First-principles data

SrCdBi2 intermetallic [I4/mmm, no. 139]
functional: HSE06 + SOC
S (undoped, τ ∝ 1/DOS, 300 K): -114 μV/K
S (undoped, τ ∝ 1/DOS, 600 K): -108 μV/K
S (undoped, τ ∝ 1/DOS, 900 K): -108 μV/K

RuSi2 (ruthenium silicide) [Cmce, no. 64]
functional: HSE06 + SOC
S (undoped, τ ∝ 1/DOS, 600 K): 932 μV/K
S (undoped, τ ∝ 1/DOS, 900 K): 617 μV/K

Fe3Al2Si3 [P-1]
functional: r2SCAN + SOC
remark: The undoped crystal's own electrons and holes change the coefficient by 10 μV/K or more up to 10¹⁹ per cm³ at 600 K and up to 10²⁰ at 900 K, and the second set's often at heavier doping and lower temperature too. Those values hang on the gap, and on giving electrons and holes the same relaxation time. HSE06 gives these bands a gap of 1.00 eV
S (undoped, τ ∝ 1/DOS, 300 K): 690 μV/K
S (undoped, τ ∝ 1/DOS, 600 K): 360 μV/K
S (undoped, τ ∝ 1/DOS, 900 K): 243 μV/K

Ca3Pb [Pm-3m]
functional: r2SCAN + SOC
remark: The undoped crystal's own electrons and holes change the coefficient by 10 μV/K or more up to 10²⁰ per cm³ at 300 K, up to 10²¹ at 600 K and up to 10²¹ at 900 K, and the second set's often at heavier doping and lower temperature too. Those values, of which some even have their sign reversed, hang on the overlap, and on giving electrons and holes the same relaxation time. r2SCAN can close a real gap. HSE06 gives these bands no gap
S (undoped, τ ∝ 1/DOS, 300 K): -37 μV/K
S (undoped, τ ∝ 1/DOS, 600 K): -64 μV/K
S (undoped, τ ∝ 1/DOS, 900 K): -71 μV/K